Task: estimate the r²SCAN result for interstitial Pt in β-trisilicon tetranitride (in the q = 0 charge state).
Answer: mean Bader charge on 3 N atoms at 2.4 Å from the defect centre -2.24 e, mean Bader charge on 3 Si atoms at 2.7 Å from the defect centre 3.05 e, mean Bader charge on 6 N atoms at 2.9 Å from the defect centre -2.30 e and mean Bader charge on 4 Si atoms at 3.1 Å from the defect centre 3.08 e